DFT results

With rVV10, we obtain for C₆HCl₂N₃O₆ in No. 5 (remark: doubtful) a harmonic mean of the directional hole effective masses of 5.970 mₑ.
With GGA-PBEsol, we obtain for Pb₂ZnS₂Se in No. 36 (under biaxial strain of -1.5% in the (001) plane, other dimensions fixed) a harmonic mean of the directional hole effective masses of 0.885 mₑ, an E_strained − E_unstrained of 4.190 meV per atom and an average in-plane stress (tensile positive) of -1.576 GPa.
Calculations on MnPbF₆ in No. 2 (in the MnSnF₆ lattice) with GGA-PBEsol (remark: doubtful) yield a harmonic mean of the directional hole effective masses of 3.026 mₑ.
With r²SCAN, we obtain for GeTiO₃ in No. 221 (remark: doubtful) a harmonic mean of the directional hole effective masses of 1.448 mₑ.
With LDA, we obtain for C₆H₈B₂O₄ in No. 2 (+2.4% isotropic strain within the (010) plane) (remark: doubtful) a harmonic mean of the directional hole effective masses of 1.774 mₑ.
Calculations on Ge2H12B2N2 in P21/c with LAK (remark: doubtful) yield a harmonic mean of the directional hole effective masses of 2.509 mₑ.
Calculations on Rb₂GeClBr₅ in No. 107 (+0.8% isotropic strain within the (001) plane) with GGA-PBEsol (remark: doubtful) yield a harmonic mean of the directional hole effective masses of 1.072 mₑ.
With r²SCAN, we obtain for CaHfO3 in P63/mmc a harmonic mean of the directional hole effective masses of 1.580 mₑ.
With r²SCAN, we obtain for corundum-type indium sesquioxide (+0.75% [0001]/[11̄00] shear strain) (remark: doubtful) a harmonic mean of the directional hole effective masses of 1.636 mₑ.
Calculations on beta-tellurium(VI) oxide (uniaxial strain ∥ [0001]: -1.6%) with SG4 yield a harmonic mean of the directional hole effective masses of 2.557 mₑ, an E_strained − E_unstrained of 1.755 meV per atom and a longitudinal stress in uniaxial tension (+) or compression (−) of -2.927 GPa.
With GGA-PBEsol, we obtain for Sr3V2O8 in R-3m (+1.5% uniaxial strain along [1-100], other dimensions held) (remark: doubtful) a harmonic mean of the directional hole effective masses of 2.083 mₑ.
Calculations on MgPb₃Se₂Te₂ in No. 160 (under biaxial strain of -3% in the (101̄0) plane, other dimensions fixed) with GGA-PBEsol (remark: doubtful: the gap is so narrow that the bands may be inverted) yield a harmonic mean of the directional hole effective masses of 0.115 mₑ.